Computed values

r2SCAN ΔSCF run on InGaZnO4 (P2/m), Mg-O pair (Mg_{Zn}–O_{i}), Ga and Zn ordered in rows, charge -2, atom: Ga with 5 O at 1.87 to 1.99 Å, 1.9 Å from the defect (remark: such values missed their lab check, which had only other elements) finished: ΔE_B(Ga 2p) relative to the perfect crystal = -1.01 eV, initial-state contribution to the Ga 2p core-level shift relative to the perfect crystal = -0.97 eV, final-state contribution to the Ga 2p core-level shift relative to the perfect crystal = -0.04 eV